- AgAl₃ [#123], -2% biaxial strain in the (001) plane: EAM (force field) (remark: without LO-TO splitting) ω_max(Γ) 285 cm⁻¹
- AlIn₃O₆ [#146]: HSE06@PBE calculated energy gap 3.1 eV
- GeSi2O6 [C2], +3% uniaxial strain along [100], other dimensions held: PBE mean nearest-neighbour distance 1.646 Å, shortest Ge–neighbor distance in the first coordination shell 1.757 Å, longest Ge bond length in the first coordination shell 1.758 Å
- MgZn3Te4 [Pmm2]: PBE+D3(BJ) electron effective mass m* 0.11 mₑ
- In3GaP4 [P3m1], +1% uniaxial strain along [1-100]: r2SCAN E_strain 0.772 meV per atom, uniaxial stress (tension positive) 1.024 GPa
- B₃Ca₃LiMgN₆ [#166], +3.6% biaxial strain in the (0001) plane, other dimensions held: LDA calculated smallest direct gap 2.324 eV
- CdHg₅S₆ [#5]: PET-OMat-S (machine-learned potential) (remark: without LO-TO splitting) ω_max(Γ) 339 cm⁻¹
- Cu3Al [Pmmn], -3% biaxial strain in the (001) plane, other dimensions held: EAM (force field) (remark: doubtful: it relaxed to a cell whose proportions differ from the given one's by over 8%) E_strain 35.70 meV per atom, avg. in-plane stress (+ = tension) -17.30 GPa